Simulation summary

Calculations on SiO2 [P6222, hexagonal] (+1.2% (10-10) biaxial strain) with PET-OMat-S (machine-learned potential) yield an E(ε) − E(0) of 2.619 meV atom⁻¹ and a mean in-plane stress (negative in compression) of 2.492 GPa.
With PBEsol, we obtain for Si3C2Ge [Cm] (-0.8% biaxial strain in the (001) plane) (remark: doubtful) an E(ε) − E(0) of 1.546 meV atom⁻¹.
Calculations on Ga5AlN6 [Cm] (+4.5% biaxial strain in the (100) plane) with GFN1-xTB (tight binding) yield an E(ε) − E(0) of 29.66 meV atom⁻¹ and a mean in-plane stress (negative in compression) of 7.728 GPa.
Calculations on ordered Sn0.1Ge0.6Si0.3 [Cm, monoclinic] (uniaxial strain ∥ [100]: -1.2%) with PBEsol yield an E(ε) − E(0) of 1.432 meV atom⁻¹ and a uniaxial stress (tension positive) of -1.674 GPa.
With PET-OMat-S+D3(BJ) (machine-learned potential), we obtain for ordered Mg0.5Zn0.5O [P3m1, trigonal] (+1.6% (0001) biaxial strain) an E(ε) − E(0) of 3.271 meV atom⁻¹ and a mean in-plane stress (negative in compression) of 2.668 GPa.
Calculations on SnGeSi4N8 [Pm, monoclinic] ((001) biaxial strain, ε∥ = +2.4%, ε⊥ = 0) with PBE (remark: doubtful) yield an E(ε) − E(0) of 16.69 meV atom⁻¹.
With LDA, we obtain for hexagonal HgO ((0001) biaxial strain, ε∥ = +1.5%, ε⊥ = 0) an E(ε) − E(0) of 2.076 meV atom⁻¹ and a mean in-plane stress (negative in compression) of 1.402 GPa.
With PET-OMAD-S (machine-learned potential), we obtain for MoCrO6 [Amm2, orthorhombic] (+1.2% (001) biaxial strain) an E(ε) − E(0) of 2.166 meV atom⁻¹ and a mean in-plane stress (negative in compression) of 2.150 GPa.
Calculations on zinc-blende ZnS [F-43m] (-0.5% uniaxial strain along [110]) with r2SCAN+D3(BJ) yield an E(ε) − E(0) of 0.191 meV atom⁻¹ and a uniaxial stress (tension positive) of -0.504 GPa.
Calculations on Cu4InGa3O8 [P-3m1, trigonal] (+1% (10-10) biaxial strain) with SevenNet-l3i5 (machine-learned potential) yield an E(ε) − E(0) of 2.335 meV atom⁻¹ and a mean in-plane stress (negative in compression) of 3.066 GPa.
Calculations on VPtNi [Pmmm, orthorhombic] (-3% (001) biaxial strain) with MACE-MPA-0 (machine-learned potential) yield an E(ε) − E(0) of 35.88 meV atom⁻¹ and a mean in-plane stress (negative in compression) of -14.60 GPa.
With SevenNet-0 (machine-learned potential), we obtain for TiTa2Nb2N5 [C2/m, monoclinic] ((010) biaxial strain, ε∥ = +3%, ε⊥ = 0) an E(ε) − E(0) of 39.78 meV atom⁻¹ and a mean in-plane stress (negative in compression) of 18.15 GPa.
Calculations on Pb2AlNbO6 [P4/mmm, tetragonal] (+1% (001) biaxial strain) with PBE yield an E(ε) − E(0) of 2.198 meV atom⁻¹ and a mean in-plane stress (negative in compression) of 3.011 GPa.
Calculations on Cd3HgSTe3 [Pm, monoclinic] (-0.5% (100) biaxial strain) with Stillinger-Weber (force field) yield an E(ε) − E(0) of 0.438 meV atom⁻¹ and a mean in-plane stress (negative in compression) of -0.440 GPa.
Calculations on α-Sn2P2O7 (+1.5% (001) biaxial strain) with PET-OMat-S (machine-learned potential) yield an E(ε) − E(0) of 1.281 meV atom⁻¹ and a mean in-plane stress (negative in compression) of 0.778 GPa.
Calculations on YGe2NbO8 [I-4, tetragonal] (uniaxial strain ∥ [100]: +2%) with SevenNet-l3i5 (machine-learned potential) yield an E(ε) − E(0) of 3.157 meV atom⁻¹ and a uniaxial stress (tension positive) of 4.674 GPa.
With SevenNet-l3i5 (machine-learned potential), we obtain for ordered Ga0.625Al0.375N [Cm, monoclinic] (uniaxial strain ∥ [001]: -1.5%) an E(ε) − E(0) of 2.111 meV atom⁻¹ and a uniaxial stress (tension positive) of -3.966 GPa.
With PBEsol, we obtain for Pb2ZrTiO6 [P4mm, tetragonal] (-0.8% (001) biaxial strain) an E(ε) − E(0) of 0.853 meV atom⁻¹ and a mean in-plane stress (negative in compression) of -1.249 GPa.
Calculations on Li2SnF6 [P-31m, trigonal] ([11-20] axis strained by +1%, remaining dimensions unchanged) with PW91 yield an E(ε) − E(0) of 0.378 meV atom⁻¹ and a uniaxial stress (tension positive) of 0.938 GPa.
With PBEsol, we obtain for Rb2SBr3I3 [R3m] (+4.5% shear strain between [0001] and [1-100]) an E(ε) − E(0) of 1.328 meV atom⁻¹ and a shear stress of 0.303 GPa.
With SevenNet-l3i5 (machine-learned potential), we obtain for Nb2CN [P4/mmm, tetragonal] ([110]–[001] shear strain: +0.75%) an E(ε) − E(0) of 0.147 meV atom⁻¹ and a shear stress of 0.548 GPa.
With PET-OMat-S (machine-learned potential), we obtain for RuCo2NiSi8 [C2/m, monoclinic] (-1% (100) biaxial strain) an E(ε) − E(0) of 1.188 meV atom⁻¹ and a mean in-plane stress (negative in compression) of -1.241 GPa.
With PBEsol, we obtain for Sc2Au2O3Se3 [C2, monoclinic] (uniaxial strain ∥ [100]: +0.5%) an E(ε) − E(0) of 0.186 meV atom⁻¹ and a uniaxial stress (tension positive) of 0.668 GPa.
With PBE+rVV10L, we obtain for 2H-WTe2 (-3% (0001) biaxial strain) an E(ε) − E(0) of 23.39 meV atom⁻¹ and a mean in-plane stress (negative in compression) of -5.138 GPa.